Crystal  Symmetry  System  Theory  Remark  Result
TaNbW2Se8  P3m1  -  optPBE-vdW  -  D(E) averaged from about 0.4 eV below to about 0.4 eV above EF 0.385 states/eV per atom
Y₄Au₃Al  Pmm2  -  r2SCAN+SOC  -  D(E) averaged from about 0.4 eV below to about 0.4 eV above EF 0.741 states/eV per atom
ordered PtSe₁.₈Te₀.₂  P1  neutral platinum monovacancy (V_Pt) (site 2 of 5), 30-atom simulation cell  r2SCAN+rVV10  -  D(E) averaged from about 0.4 eV below to about 0.4 eV above EF 0.350 states/eV per atom
Nb₅Se₄  I4/m  hafnium incorporated on the niobium sublattice (Hf_Nb) (12-fold site), 1 out of 15  DFT-PBEsol  -  D(E) averaged from about 0.4 eV below to about 0.4 eV above EF 0.546 states/eV per atom
ZrTi₂Ni₉  R3̄m  -  HLE17  -  D(E) averaged from about 0.4 eV below to about 0.4 eV above EF 0.419 states/eV per atom
FeCo₄  P3̄m1  ruthenium incorporated on the iron sublattice (Ru_Fe), 25% Ru substitution  OFR2  -  D(E) averaged from about 0.4 eV below to about 0.4 eV above EF 0.961 states/eV per atom; spin polarisation near the Fermi level -53.81 %; M_tot per cell 33.74 Bohr magnetons; largest local spin magnetic moment μ_spin 2.575 Bohr magnetons
NbCo₃Al₂  P4/mmm  gallium incorporated on the aluminum sublattice (Ga_Al), 1 out of 8  HSE12s  -  D(E) averaged from about 0.4 eV below to about 0.4 eV above EF 0.354 states/eV per atom
YRh₄NiGa₂  P4/mmm  neutral rhodium monovacancy (V_Rh), 32-atom simulation cell  r2SCAN+rVV10  -  D(E) averaged from about 0.4 eV below to about 0.4 eV above EF 0.442 states/eV per atom; spin polarisation near the Fermi level -31.62 %; M_tot per cell 5.683 Bohr magnetons; largest local spin magnetic moment μ_spin 0.983 Bohr magnetons
CsNaSb  I4/mmm  arsenic incorporated on the antimony sublattice (As_Sb), 1 out of 10  DFT-PBEsol  -  D(E) averaged from about 0.4 eV below to about 0.4 eV above EF 0.260 states/eV per atom
h-W₂N₃  -  boron incorporated on the nitrogen sublattice (B_N) (3-fold site), 1 out of 24  r2SCAN+rVV10  -  D(E) averaged from about 0.4 eV below to about 0.4 eV above EF 0.206 states/eV per atom
Co₁₇Sb  C2/m  intermediate pair configuration  DFT-r2SCAN  -  D(E) averaged from about 0.4 eV below to about 0.4 eV above EF 0.819 states/eV per atom; spin polarisation near the Fermi level -63.14 %; M_tot per cell 58.59 Bohr magnetons; largest local spin magnetic moment μ_spin 1.907 Bohr magnetons; E(pair) − E(isolated defects) -0.137 eV
Fe₂Si  P6̄2m  -  r2SCAN+rVV10  -  D(E) averaged from about 0.4 eV below to about 0.4 eV above EF 0.448 states/eV per atom; spin polarisation near the Fermi level -63.71 %; largest local spin magnetic moment μ_spin 2.581 Bohr magnetons
AgHgF₆  P1̄  neutral fluorine monovacancy (V_F) (site 2 of 3), 32-atom simulation cell  DFT-r2SCAN  doubtful: the average over energy may be far from the value at the Fermi level itself, and can even change the other way  D(E) averaged from about 0.4 eV below to about 0.4 eV above EF 0.214 states/eV per atom
Ba₄SrCa₂  R3̄m  tantalum incorporated on the calcium sublattice (Ta_Ca), 12.5% Ta substitution  HSE12s  -  D(E) averaged from about 0.4 eV below to about 0.4 eV above EF 1.239 states/eV per atom
beta-LiPb  Pm-3m  Ni substituting for Li, 6.25% Ni  DFT-r2SCAN  -  D(E) averaged from about 0.4 eV below to about 0.4 eV above EF 0.354 states/eV per atom
Sc4Ge2O  I4/mmm  -  MS-B86bl  -  D(E) averaged from about 0.4 eV below to about 0.4 eV above EF 0.739 states/eV per atom
Ag₃Zn₃Al  P6₃/m  neutral antisite zinc on the aluminum sublattice (Zn_Al), 28-atom simulation cell  N12  doubtful  D(E) averaged from about 0.4 eV below to about 0.4 eV above EF 0.241 states/eV per atom
Ti₂V₅W₅  P3m1  neutral antisite tungsten on the titanium sublattice (W_Ti) (14-fold site), 36-atom simulation cell  r2SCAN-L  -  D(E) averaged from about 0.4 eV below to about 0.4 eV above EF 1.127 states/eV per atom
IrRhNiAl3  P3m1  Hg substituting for Al (next to 3 Ir, 2 Ni and 3 Rh), 1 in 18  rev-vdW-DF2  -  D(E) averaged from about 0.4 eV below to about 0.4 eV above EF 0.496 states/eV per atom
Mg2NiCu3  R-3m  -  rMS-RPBEl  -  D(E) averaged from about 0.4 eV below to about 0.4 eV above EF 0.400 states/eV per atom
MgLa2CBi  P4/mmm  neutral B interstitial, 40-atom cell  AM05  -  D(E) averaged from about 0.4 eV below to about 0.4 eV above EF 0.473 states/eV per atom
Ta₂NbMoCo₈  P3m1  neutral cobalt monovacancy (V_Co) (site 1 of 4), 36-atom simulation cell  DFT-PBEsol  -  D(E) averaged from about 0.4 eV below to about 0.4 eV above EF 1.456 states/eV per atom; spin polarisation near the Fermi level -4.11 %; M_tot per cell 6.838 Bohr magnetons; largest local spin magnetic moment μ_spin 0.827 Bohr magnetons
MoNi₃  P6₃/mmc  neutral antisite molybdenum on the nickel sublattice (Mo_Ni), 24-atom simulation cell  DFT-HSE06  -  D(E) averaged from about 0.4 eV below to about 0.4 eV above EF 0.529 states/eV per atom
γ-Ti₃O₅  -  aluminum incorporated on the oxygen sublattice (Al_O) (site 1 of 3), 1 out of 20  MVS  doubtful: the average over energy may be far from the value at the Fermi level itself, and can even change the other way  D(E) averaged from about 0.4 eV below to about 0.4 eV above EF 0.517 states/eV per atom